Calculated properties

| Crystal | System | Theory | Remark | Peak depth of the impinging Ar relative to the slab's highest atom (negative on the vacuum side) [angstrom] | Greatest recoil energy of any of the slab's atoms [eV] |
|---|---|---|---|---|---|
| graphite (0001) substrate | one impact of a neutral 66 eV Ar atom, incident along the normal, on a line that passes 0.70 Å from C at the top and 0.72 Å from C at the top, slab at 0 K | PBEsol molecular dynamics | not checked against measurements; one trajectory, not a mean | 2.73 | 12.11 |